When anatase TiO2 with 2 Sc for Ti and 2 Sb for Ti in 8 formula units (lowest arrangement found, stress-free, space group P2221, the ideal anatase cell's axes a ≤ b) is calculated with PBEsol on r2SCAN+rVV10 geometries (remark: not checked against measurements), the average a-axis dynamical effective charge of antimony is 5.80 e, the average Born effective charge of Sb along the b axis is 5.80 e, the average Born effective charge of Sb along the c axis is 4.85 e, the average a-axis dynamical effective charge of oxygen is -2.62 e, the average Born effective charge of O along the b axis is -2.62 e and the average Born effective charge of O along the c axis is -2.43 e.